{"compound": "MgMoN2", "space_group": "P63/mmc", "system": "+1.5% biaxial strain in the (10-10) plane", "method": "DFT (r2SCAN)", "lowest zone-centre optic mode frequency (negative when imaginary) [cm⁻¹]": 114.4, "average high-frequency dielectric constant": 11.21, "direction-averaged n(0)": 3.349}
{"compound": "hexagonal BaAl2Sn3", "space_group": "P6/mmm", "method": "hybrid DFT (HSE06)", "remark": "doubtful: it includes the strain energy of another functional's geometry", "formation energy per atom [eV per atom]": -0.12}
{"compound": "tetragonal Mg4Mn4Si3Ge", "space_group": "I4mm", "system": "+1% strain applied along the [110] axis", "method": "rev-vdW-DF2", "remark": "not the ground state; doubtful: the result may owe much to the strain of another method's geometry", "electronic DOS in a window of about ±0.4 eV centered on the Fermi energy [states/eV per atom]": 0.611, "spin polarization ratio near the Fermi energy [%]": -19.57, "maximum local spin moment [μ_B]": 2.124}
{"compound": "Li2SrPbP2", "space_group": "P-3m1", "method": "DFT (r2SCAN)", "formation energy per atom [eV per atom]": -0.75}